* tetragonal Rh4Ir in I4/m: optB88-vdW (remark: doubtful: it includes the strain energy of another functional's geometry) E_f -0.01 eV per atom
* trigonal CGe13Si2 in P3m1: HSE06 (remark: doubtful: it includes the strain energy of another functional's geometry) E_f 0.21 eV per atom
* orthorhombic Cs4AsI in Imma: PBEsol E_f -0.76 eV per atom
* rhombohedral InB4N3P2 in R3m: PBEsol E_f -0.16 eV per atom
* monoclinic CuCo2 in P2/m: MACE-MPA-0 (machine-learned potential) E_f 0.13 eV per atom
* trigonal Sn2Cd4S3Te3 in P3m1: r2SCAN E_f -0.44 eV per atom
* rhombohedral Bi2S2Se in R3m: PET-OMAD-S+D3(BJ) (machine-learned potential) E_f -0.47 eV per atom
* Mg3Y4Ag in P4/mmm: HSE06 (remark: doubtful: it includes the strain energy of another functional's geometry) E_f -0.20 eV per atom
* monoclinic MoHfSe3Te in Pm: HSE06 (remark: doubtful: it includes the strain energy of another functional's geometry) E_f -0.84 eV per atom
* monoclinic In2Lu2SeS5 in Cm: PET-OMat-S+D3(BJ) (machine-learned potential) E_f -1.35 eV per atom
* Au2GaSe3 in Cc: N12 E_f -0.13 eV per atom
* tetragonal BiGa2Sb in P-4m2, P-4m2-ordered, unlike-pair fraction 33%: PET-MAD-S 1.6 (machine-learned potential) E_f -0.13 eV per atom
* Cu2SiSe2Te in Imm2: PET-OMat-S (machine-learned potential) E_f -0.22 eV per atom
* monoclinic NbTaCN in Cm: PBEsol E_f -0.95 eV per atom
* hexagonal Sc2Te in P63mc: SevenNet-l3i5 (machine-learned potential) E_f -0.61 eV per atom
* orthorhombic BiAu3 in Pmmn: r2SCAN+SOC (remark: doubtful: it includes the strain energy of another functional's geometry) E_f 0.09 eV per atom
* Ca2AlBiO6 in Fm-3m: r2SCAN E_f -2.42 eV per atom
* tetragonal AgCoBa2N in P4/mmm: MACE-MPA-0 (machine-learned potential) E_f -0.30 eV per atom
* monoclinic Ag3Cs2I2Br3 in C2/m: r2SCAN E_f -1.12 eV per atom
* orthorhombic Hg3MgS2Se2 in Fmm2: r2SCAN E_f -0.54 eV per atom
* rhombohedral BiCrS2 in R-3m: r2SCAN+rVV10 (remark: doubtful: it includes the strain energy of another functional's geometry) E_f -0.83 eV per atom
* tetragonal Cu2Co5Cr in I4/mmm: PBEsol (remark: doubtful) E_f 0.11 eV per atom
* orthorhombic Hf4CO in Pmmm: r2SCAN E_f -1.30 eV per atom
* orthorhombic IrF2I2 in Cmmm: r2SCAN (remark: doubtful: it includes the strain energy of another functional's geometry) E_f -1.03 eV per atom
* tetragonal In3Pd4La2Si in P-4m2: r2SCAN+SOC E_f -0.74 eV per atom
* trigonal Al5CuIrMo in P3m1: r2SCAN E_f -0.39 eV per atom
* tetragonal Ni9CoMn2 in P4/mmm: PBEsol E_f -0.05 eV per atom
* tetragonal Hf3B2 in P4/mbm: optB88-vdW (remark: doubtful: it includes the strain energy of another functional's geometry) E_f -0.55 eV per atom
* hexagonal Co3Ir3W2 in P-6m2: PET-OMat-S (machine-learned potential) E_f -0.23 eV per atom
* trigonal Mo2TiS2Se4 in P3m1: LDA (remark: doubtful: it includes the strain energy of another functional's geometry) E_f -0.92 eV per atom
* SrYAuSe3 in Cmcm: PBEsol E_f -1.49 eV per atom
* monoclinic Cu5Fe3 in P2/m: PBEsol (remark: doubtful: the cells may be in different spin or electronic states, so their differences needn't come from the stated change) E_f 0.18 eV per atom